Compound  Space group  Case  Method  Remark  Result
layer of OH adsorbed on the nitrogen-terminated (10-11) face of epsilon-TaN  -  supercell area of 1.12 nm²  rev-vdW-DF2  not checked against measurements; at best metastable in rev-vdW-DF2  ΔEf per adsorbate at 11.6 nm^-2 vs. H2O(g) and H2(g), mean -1.41 eV; ΔEf per adsorbate at 12.5 nm^-2 vs. H2O(g) and H2(g), mean -1.23 eV
Mo  Im-3m  S on Mo's site  r²SCAN  the same calculation in PBEsol missed its lab check  lowest principal elastic dipole moment (positive sign: defect expands the lattice) -5.4 eV; intermediate eigenvalue of the elastic dipole tensor (positive for lattice expansion) -5.0 eV; highest principal component of the elastic dipole tensor, P_max (positive for expansion of the host) -5.0 eV
SiH3(NEt2) adsorbed on a free monolayer of MoS2  -  coverage 0.72 per nm², intact  HSE06-D3//r2SCAN+rVV10  not checked against measurements  binding energy to the surface (negative if bound) -0.72 eV
gas-phase electron-impact dissociative ionization e + WFCl2 → WFCl⁺ + Cl + 2e  -  -  CCSD(T)//ωB97X-D3(BJ)  not checked against measurements  thermochemical reaction threshold ΔE(0 K) 12.42 eV
gaseous Al(O2CH)3  -  name: tris(formato)aluminium  binary-encounter-Bethe (BEB) theory on Hartree-Fock orbitals with an ωB97M-V threshold  not checked against measurements  peak value of the total electron ionisation cross-section Q_ion 14.6 Å²; electron energy E_max at peak ionization cross section 98 eV
amorphous phase of In-Ga-Zn-O with 5:1:3 cation stoichiometry  -  O atom (bonded to 3 In and 1 Zn; to 2 In and 1 Zn without the defect; 2.75 Å from the defect) at an O vacancy holding one H (charge +1; as H on metal; the missing O was bonded to 3 In and 1 Zn; nearest metals Zn at 1.6 Å, In at 2.1 Å, In at 2.6 Å, Zn at 3.0 Å and In at 3.0 Å)  HSE06 on r2SCAN geometries  such values missed their lab check; a learned potential made the glass  ¹⁷O C_Q -2.41 MHz
Sc-substituted wurtzite GaN (25% cation-site substitution)  -  (0001) film with εxx = εyy = -2% in the film plane, one Ga36Sc12N48 SQS supercell, all dipoles reversed together via the layered hexagonal structure  r2SCAN+rVV10  -  switched charge density along c divided by two (Ps) 130.9 μC/cm2; average relative displacement of anions and cations on polarization reversal 1.314 Å; effective charge per anion over the polarisation reversal path -2.92 e
monoclinic (P21/c) HfO2 with Y on 12.5% and Ce on 6.25% of cation sites and compensating vacancies on 3.12% of O sites  -  σ = 0, single SQS configuration, Hf26Y4Ce2O62  HSE06  not checked against measurements  min(apc, bpc, cpc) 5.204 Å; intermediate pseudocubic lattice constant 5.209 Å; longest pseudocubic lattice constant 5.367 Å
HfO2  Pca21  C migration by the interstitial mechanism, path: the lowest for long-range travel along one line, charge -2  PBEsol  a rival form or path lies close; not checked against measurements  pressure derivative of the migration barrier, dE_m/dP 4.1 Å³; dE_m/dε for in-plane biaxial strain, (001) plane (ε > 0 in tension) -161 meV/%; strain derivative of the migration barrier for uniaxial stress along [100] (tensile strain positive) -12 meV/%
bare, unpassivated (001) surface of the C54 polymorph of TiSi2  -  Cl atom (bonded to Ti of the surface) of reacted MoO2Cl2 (split into ClMoO2 (on Si and Ti) and Cl (on Ti)), θ = 0.64 nm⁻²  PBEsol ΔSCF on r2SCAN+rVV10 geometries  not checked against measurements; the thin slab distorts; the surface is metastable, as it has a lower form; other products may be lower  Cl 2p3/2 XPS chemical shift referenced to Cl bonded to Mo in the free MoO2Cl2 molecule after addition of the adsorbate-free surface's work function -4.60 eV
gas-phase dissociative electron attachment e⁻ + Me2S → SMe + CH3⁻  -  parent molecule: dimethyl sulfide  ωB97M-V//ωB97X-D3(BJ)  not checked against measurements  thermochemical reaction threshold ΔE(0 K) 3.06 eV
zinc-blende GaAs  -  Bi incorporated on the Ga sublattice (Bi_{Ga}), zero net charge  PBEsol  from a small supercell, whose images affect the defect strongly  nearest-neighbor Bi–As distance (4 As atoms) 2.77 Å; k_stretch(Bi–As) for the 4 nearest As atoms 5.6 eV/Å²
beta-Si3N4  -  H in an interstitial position neighboring P incorporated on the Si sublattice (H_{i}–P_{Si}), total magnetic moment 0 μB for q = +2 and 1 μB for q = +1, metastable configuration at q = +1  r²SCAN  one charge is never the lowest (negative U); the pair isn't bound at some charges  generalised configuration coordinate offset ΔQ between the +2 and +1 charge states 2.14 amu^½ Å; largest atomic displacement between the +2 and +1 charge states 0.23 Å
InAl7N8  Cm  C on Al's site, an ordered alloy, on the 4b site with 4 N neighbours at a mean 1.89 Å  DD-RSH-CAM  this method missed its lab check  transition level ε(+/0) measured from the VBM 3.95 eV; donor ionization energy (+/0) 1.28 eV; acceptor ionization energy (0/-) 4.30 eV; transition level ε(0/-) measured down from the CBM 0.92 eV
crystalline Si3Ge (P-4m2) with 7.5×10²⁰ cm⁻³ of B impurities at 2.08% Si-site occupancy  -  ordered alloy, periodic array of neutral dopants, site beside 4 Si, at the undoped r2SCAN lattice, site symmetry -42m, no spin-orbit coupling  r²SCAN  the same calculation in HSE06 missed its lab check; another form is close in energy, and other methods may prefer it  m*_opt (holes) 0.345 m_0; bare free-carrier plasmon energy 1.73 eV
amorphous indium gallium zinc oxide (In:Ga:Zn = 5:1:6 in atomic ratio) with interstitial hydrogen  -  number of atoms: 162, sample index: 3  HSE06 (relaxed in HSE06) + transition-state theory with r2SCAN prefactors  a learned potential made the glass; the activation energy is too high, to judge by measurements  Arrhenius Ea of defect diffusivity D, charge +1, 100–400 °C 1.27 eV; Arrhenius pre-exponential of the diffusivity as log10(D0 in cm²/s), q = +1, T = 100–400 °C -1.1